We ran RPBE on Sn$_{6}$Ge$_{8}$SiC$_{5}$ (Pm) (remark: doubtful: it includes the strain energy of another functional's geometry) and found that its E$_{mix}$ (ref. Sn$_{3}$Ge$_{4}$Si$_{3}$ and Sn$_{3}$Ge$_{4}$C$_{3}$, both R3m) is 48.41 meV/atom.
When Sn$_{6}$Ge$_{8}$Si$_{5}$C (Pm) is calculated with LDA, the E$_{mix}$ (ref. Sn$_{3}$Ge$_{4}$Si$_{3}$ and Sn$_{3}$Ge$_{4}$C$_{3}$, both R3m) is 11.08 meV/atom.